DFT results

When the band of the bend of OH bonded to Si (mixed with the Si-O stretch of OH bonded to Si; motion of the slab's own bonds; the lower in wavenumber of 2 such; 4 modes per cell) at the reacting site before the step O-MoOCl3* + H2O → O-MoOCl2(OH)* + HCl (earlier: MoOCl4 binds at O-H and loses Cl as HCl) on alpha-cristobalite SiO2 (101) surface carrying 4.9 × 10¹⁴ single silanols/cm² (A_cell = 1.6 nm²) is calculated with rev-vdW-DF2 (remark: not checked against measurements), the IR intensity per cell with the field normal to the surface is 120 km/mol.